DFT results

gaseous Sn(iPr)4
functional: PBE0-D3(BJ)
d_Sn-C (central atom-ligand bond): 2.178 Å
q_IAO of the central Sn: 1.03 e
net Bader charge on the Sn center: 1.51 e